Simulation summary

At the r2SCAN meta-GGA level, LaY$_2$S$_3$ [P$\bar{3}$m1] shows a modulus of rigidity (G) of 46.8 GPa, a Young's modulus of 120 GPa, a Poisson's coefficient ν of 0.28, a mass per unit volume of 5.08 g/cm3, a bulk modulus of 93.0 GPa and a universal anisotropy index (5G_V/G$_R$ + K$_V$/K$_R$ − 6) of 2.3.